First-principles data

1. Mg4PtPdGe2(11-20) (P-6m2), d_slab = 10.9 Å: r2SCAN+SOC (remark: doubtful: it includes the strain energy of another functional's geometry) E_surf 0.9 J/m2
2. ZrTi6Ge4 (R-3m), (0001) surface, 14.0 Å film: HSE12s (remark: doubtful: it includes the strain energy of another functional's geometry) E_surf 2.0 J/m2
3. ordered Mg0.5Cd0.5O(100) (Pmmn), d_slab = 9.4 Å: HISS (remark: doubtful: it includes the strain energy of another functional's geometry) E_surf 1.8 J/m2
4. CaRuGa2 (Pnma), (100) surface, 7.3 Å film: MACE-MPA-0 (machine-learned potential) E_surf 1.1 J/m2
5. ordered In0.2Al0.8As0.8Sb0.2(11-20) (R3m), d_slab = 6.2 Å: HISS (remark: doubtful: it includes the strain energy of another functional's geometry) E_surf 0.8 J/m2
6. NiAuAgIn2(11-20) (P3m1), d_slab = 4.4 Å: HISS (remark: doubtful: it includes the strain energy of another functional's geometry) E_surf 0.9 J/m2
7. Ti2Ta2NbRu5 (P4/mmm), (101) surface, 12.0 Å film: r2SCAN+SOC E_surf 2.9 J/m2
8. CdHg2Se2Te(110) (Cmc21), d_slab = 19.8 Å: HSE06 (remark: doubtful: it includes the strain energy of another functional's geometry) E_surf 0.2 J/m2